First-principles data

With r2SCAN, we obtain for monoclinic Fe3Co7 (space group #12) a shortest Co–Co distance of 2.43 Å and a minimum Fe–Co interatomic distance of 2.43 Å. Calculations on cubic AgSc5Se8 (space group #216) with r²SCAN+rVV10 yield a minimum Sc–Se interatomic distance of 2.57 Å and a minimum Ag–Se interatomic distance of 2.59 Å.